Calculated properties

| Crystal | Case | Functional | Mean qB(Ba) [e] | Mean qB(Hf) [e] | Mean qB(Mo) [e] | Mean qB(O) [e] |
|---|---|---|---|---|---|---|
| non-polar orthorhombic (Pbcn) HfO2 with Ba on 3.12% of the cation sites and Mo on 3.12% of the cation sites | stress-free, one quasi-random Hf30BaMoO64 cell | r²SCAN+rVV10 | 1.56 | 2.73 | 2.89 | -1.35 |